First-principles data

When Pt2SnS6 (P-31m) (temperature: 300, mass of: Sn, mass: 178.5) is calculated with Boltzmann equation in r2SCAN+rVV10, with Sn's mass set to 178.5, the directionally averaged κ_L at 300 K from the r2SCAN phonon BTE with one element's mass altered is 29.45 W/m·K, the largest principal value of the r2SCAN BTE lattice thermal conductivity tensor at 300 K with the mass of one element artificially altered is 43.30 W/m·K, the smallest principal component of the lattice thermal conductivity tensor at 300 K from the Boltzmann transport equation with r²SCAN and a modified mass for one element is 1.76 W/m·K, the κ_L,max/κ_L,min at 300 K (r²SCAN, BTE, mass of one element modified) is 24.63, the orientationally averaged lattice thermal conductivity κ_l at 300 K with monoisotopic elements and mass substitution on one species (Peierls–Boltzmann equation, r2SCAN) is 31.12 W/m·K and the average frequency-normalised phonon broadening at 300 K from Boltzmann transport in r2SCAN with a modified mass for one element is 0.48 %.
We ran Boltzmann equation in r2SCAN, with Te's mass set to 79 on AgAl2CuTe4 (I-42m) (temperature: 300, mass of: Te, mass: 79.0) and found that its directionally averaged κ_L at 300 K from the r2SCAN phonon BTE with one element's mass altered is 3.65 W/m·K, its largest principal value of the r2SCAN BTE lattice thermal conductivity tensor at 300 K with the mass of one element artificially altered is 4.05 W/m·K, its smallest principal component of the lattice thermal conductivity tensor at 300 K from the Boltzmann transport equation with r²SCAN and a modified mass for one element is 2.87 W/m·K, its κ_L,max/κ_L,min at 300 K (r²SCAN, BTE, mass of one element modified) is 1.41, its orientationally averaged lattice thermal conductivity κ_l at 300 K with monoisotopic elements and mass substitution on one species (Peierls–Boltzmann equation, r2SCAN) is 3.68 W/m·K and its average frequency-normalised phonon broadening at 300 K from Boltzmann transport in r2SCAN with a modified mass for one element is 1.80 %.